First-principles data

Q: What does DFT (r2SCAN) give for TiPt2Si in No. 194?
A: The bulk modulus is 218 GPa.

Task: estimate the DFT (r2SCAN) result for AuPrGe in No. 186.
Answer: volume 23 Å³ per atom

Task: estimate the r2SCAN+rVV10 result for GaPd2Ba(120) in No. 62.
Answer: surface energy 0.8 J/m²

Task: estimate the DFT (r2SCAN) result for the (111) surface of CaBi2Se4 in P2/m.
Answer: surface energy 0.3 J/m²